HISS gives MoSi2 (P4/mmm) (on the lattice of MoAl2) (remark: doubtful) a mean Fermi velocity of 7.528 10⁵ m/s.
PBEsol gives CuScAl$_4$O$_8$ (R3m, No. 160) (remark: doubtful) a static dielectric constant of 11.0.
HSE06 gives InGa$_2$AlP$_4$ (P-42m, No. 111) (under biaxial strain of +0.5% in the (001) plane) a calculated band gap of 2.17 eV.
PET-MAD-S 1.6 (machine-learned potential) predicts that CdPbSnS$_3$ (Pmn2$_1$, No. 31) has a bulk modulus of 41 GPa.
PBEsol gives RbLaO2 (P63/mmc) a lowest optical phonon at the zone centre (negative if imaginary) of 36.67 cm⁻¹, a mean electronic relative permittivity of 3.870, a long-wavelength refractive index (mean over directions) of 1.967 and a birefringence (extraordinary less ordinary index) of -0.157.
PBEsol gives BeZnCd$_2$S$_4$ (P-42m, No. 111) (remark: doubtful: the cell and its end members may not have kept one structure) an energy of mixing from BeCd3S4 and BeZn3S4 in the P-43m structure of 13.29 meV/atom.
SCAN+rVV10 predicts that Ta$_9$Sn$_2$Pb (C2/m, No. 12) has a volume of 18.2 Å³/atom.
PBEsol gives Sr$_2$AgAuO$_4$ (C2/m, No. 12) a shear modulus (Hill average) of 35.30 GPa, a Young's modulus (Hill average) of 93.63 GPa, a highest zone-centre vibration of the computed cell of 556.8 cm⁻¹, an energy of mixing from SrAuO2 and SrAgO2 in the C2/m structure of 22.59 meV/atom, a Poisson's ratio (Hill average) of 0.326 and a longitudinal speed of sound in a polycrystal of 4.308 km/s.
Experimentally, HfO2 (amorphous) at ambient pressure has a band gap of 5.7 eV (electron energy loss spectroscopy). GLLB-SC predicts that tetragonal hafnium oxide (external pressure of 5 GPa) has a calculated band gap of 7.82 eV.
r²SCAN predicts that YNiRh (P-6m2, No. 187) has a bulk modulus of 123 GPa.
PET-OMAD-S (machine-learned potential) gives Zn$_3$Ge (Pm-3m, No. 221) a volume of 15.4 Å³/atom.
r²SCAN predicts that V$_4$GeSn$_3$ (P-43m, No. 215) (remark: not the ground state) has a density of 4.516 g/cm³, a mean distance to the nearest neighbour of 2.551 Å, a lattice constant a of 6.150 Å and a mean distance from the V site to its 4 nearest neighbours of 2.669 Å.
r²SCAN gives Sc$_3$PdC (I4/mcm, No. 140) a density of states within about 0.2 eV of the Fermi level of 0.935 states/eV per atom.
OFR2 predicts that CaIrGe$_2$ (R-3m, No. 166) (with the lattice vectors of SrIrGe$_2$) has a density of states within about 0.2 eV of the Fermi level of 0.607 states/eV per atom and a mean Fermi velocity of 4.095 10⁵ m/s.
PBEsol gives CaBi$_2$S$_3$O (Cm, No. 8) a formation energy of -1.08 eV/atom.
TASK predicts that PtCo$_3$Si$_4$ (R3, No. 146) has a calculated band gap of 0.00 eV.